{"compound": "HfPdIn (10-10)", "space_group": "#189", "system": "6.6 Å thick film", "method": "r2SCAN+SOC", "DOS near EF (about ±0.2 eV) [states/eV per atom]": 0.851}
{"compound": "NdCoGe2", "space_group": "Cmcm", "system": "(001) surface, 4.1 Å film", "method": "PBEsol", "remark": "doubtful", "DOS near EF (about ±0.2 eV) [states/eV per atom]": 1.959}
{"compound": "BaPdIn (010)", "space_group": "#12", "system": "9.5 Å thick film", "method": "HSE06", "DOS near EF (about ±0.2 eV) [states/eV per atom]": 0.583}
{"compound": "LiVF4", "space_group": "Cmmm", "method": "WC", "DOS near EF (about ±0.2 eV) [states/eV per atom]": 0.681, "spin polarization near the Fermi level [%]": 100, "shear modulus (VRH average) [GPa]": 34.85, "E_Hill [GPa]": 88.31, "maximum local spin moment [μ_B]": 1.860, "νH": 0.267}
{"compound": "Sc4SiPS2", "system": "(100) film, about 10 Å thick, with Al for the outermost Sc", "method": "r²SCAN", "remark": "doubtful", "DOS near EF (about ±0.2 eV) [states/eV per atom]": 0.222}
{"compound": "BaZnIn3", "space_group": "#107", "method": "HSE06", "DOS near EF (about ±0.2 eV) [states/eV per atom]": 0.311}
{"compound": "Ca2Sn2AsP", "system": "slab model of the (110) surface, thickness ≈ 12 Å", "method": "BEEF-vdW", "DOS near EF (about ±0.2 eV) [states/eV per atom]": 0.288}
{"compound": "AgCu5 (010)", "space_group": "#65", "system": "16.4 Å thick film", "method": "LDA", "remark": "doubtful", "DOS near EF (about ±0.2 eV) [states/eV per atom]": 0.373}
{"compound": "SrRh2Ga2", "space_group": "#139", "method": "r²SCAN", "DOS near EF (about ±0.2 eV) [states/eV per atom]": 0.290}
{"compound": "LaIrSb (10-10)", "space_group": "#189", "system": "19.4 Å thick film", "method": "MVS", "DOS near EF (about ±0.2 eV) [states/eV per atom]": 0.401}
{"compound": "Au2Al (100)", "space_group": "#62", "system": "10.2 Å thick film", "method": "PBEsol", "remark": "doubtful", "DOS near EF (about ±0.2 eV) [states/eV per atom]": 0.343}
{"compound": "MgRu2Ge2", "space_group": "#139", "method": "r²SCAN", "DOS near EF (about ±0.2 eV) [states/eV per atom]": 0.220}